Computed values

[r2SCAN+U+rVV10] CuSiO₃ in No. 51: calculated density = 4.16 g/cm3, energy relative to competing phases = 35 meV per atom
[r²SCAN] Co2MnSi in Imm2: calculated density = 7.35 g/cm3, energy relative to competing phases = 198 meV per atom, E_coh = 4.63 eV/atom, N(EF) = 0.51 per eV per atom
[r2SCAN+rVV10] Mg2(BO3)(OH) in P21: formation energy = -2.52 eV/atom
[diffusion Monte Carlo on cohesion (with LDA's fixed nodes)] ordered Cs₂Te₀.₂₅Se₀.₇₅ in No. 221: atomisation energy per atom calculated with diffusion QMC = 2.71 eV/atom